Computed values

CaIrGe in Pnma, orthorhombic; DFT (r2SCAN); occupation n_5d per Ir atom: 8.3; occupied Ir 5d band center relative to the Fermi level: -2.60 eV; occupation n_4s per Ge atom: 1.5; occupied Ge 4s band center relative to the Fermi level: -9.15 eV; occupation n_4p per Ge atom: 3.2; occupied Ge 4p band center relative to the Fermi level: -3.42 eV
Ca3Pd20Si6 in Fm-3m, cubic; DFT (r2SCAN); occupation n_4d per Pd atom: 9.4; occupied Pd 4d band center relative to the Fermi level: -3.12 eV; occupation n_3p per Si atom: 2.8; occupied Si 3p band center relative to the Fermi level: -4.36 eV
BaPd2Au in R-3m, rhombohedral; DFT (r2SCAN); occupation n_5p per Ba atom: 6.0; occupied Ba 5p band center relative to the Fermi level: -13.70 eV; occupation n_4d per Pd atom: 9.5; occupied Pd 4d band center relative to the Fermi level: -2.43 eV; occupation n_5d per Au atom: 9.8; occupied Au 5d band center relative to the Fermi level: -4.44 eV
Mg6Pd16Si7 in Fm-3m; DFT (r2SCAN); occupation n_4d per Pd atom: 9.4; occupied Pd 4d band center relative to the Fermi level: -3.63 eV; occupation n_3p per Si atom: 3.1; occupied Si 3p band center relative to the Fermi level: -4.16 eV
SnV2WO8 in Cmmm, orthorhombic; r²SCAN+U; occupation n_5s per Sn atom: 0.6; normalized first moment of the occupied Sn 5s projected density of states about the VBM: -8.19 eV; occupation n_5p per Sn atom: 0.8; normalized first moment of the occupied Sn 5p projected density of states about the VBM: -5.98 eV; occupation n_3d per V atom: 3.0; normalized first moment of the occupied V 3d projected density of states about the VBM: -2.35 eV
VPtAl2 in P4/mmm, tetragonal; DFT (r2SCAN); occupation n_3d per V atom: 4.0; occupied V 3d band center relative to the Fermi level: -1.46 eV; occupation n_5d per Pt atom: 9.0; occupied Pt 5d band center relative to the Fermi level: -4.02 eV; occupation n_3p per Al atom: 2.3; occupied Al 3p band center relative to the Fermi level: -3.95 eV
Yb7Ni4InGe12 in P4/m; DFT (r2SCAN); occupation n_5d per Yb atom: 2.0; occupied Yb 5d band center relative to the Fermi level: -3.99 eV; occupation n_4f per Yb atom: 13.7; occupied Yb 4f band center relative to the Fermi level: -0.34 eV; occupation n_3d per Ni atom: 8.9; occupied Ni 3d band center relative to the Fermi level: -2.38 eV
C5H8O3 in C2/c, monoclinic; r²SCAN+rVV10; occupation n_2p per C atom: 2.7; normalized first moment of the occupied C 2p projected density of states about the VBM: -3.79 eV; occupation n_1s per H atom: 0.7; normalized first moment of the occupied H 1s projected density of states about the VBM: -3.76 eV; occupation n_2p per O atom: 4.5; normalized first moment of the occupied O 2p projected density of states about the VBM: -3.03 eV
PdAuBi2 in P-3m1, trigonal; DFT (r2SCAN); occupation n_6p per Bi atom: 3.2; occupied Bi 6p band center relative to the Fermi level: -3.16 eV
CrSiSe2F in P4/mmm, tetragonal; DFT (r2SCAN); occupation n_3d per Cr atom: 4.7; occupied Cr 3d band center relative to the Fermi level: -1.45 eV; occupation n_3p per Si atom: 1.3; occupied Si 3p band center relative to the Fermi level: -6.09 eV; occupation n_4p per Se atom: 4.6; occupied Se 4p band center relative to the Fermi level: -3.53 eV
RbBeTiTe3 in P21/m, monoclinic; r²SCAN+rVV10; occupation n_4p per Rb atom: 6.0; occupied Rb 4p band center relative to the Fermi level: -12.16 eV; occupation n_3d per Ti atom: 2.8; occupied Ti 3d band center relative to the Fermi level: -1.90 eV; occupation n_5s per Te atom: 1.7; occupied Te 5s band center relative to the Fermi level: -11.34 eV
K2MnO4 in Pnma, orthorhombic; r²SCAN+U; occupation n_3p per K atom: 6.0; normalized first moment of the occupied K 3p projected density of states about the VBM: -12.61 eV; occupation n_3d per Mn atom: 4.8; normalized first moment of the occupied Mn 3d projected density of states about the VBM: -5.23 eV; occupation n_2p per O atom: 4.8; normalized first moment of the occupied O 2p projected density of states about the VBM: -3.31 eV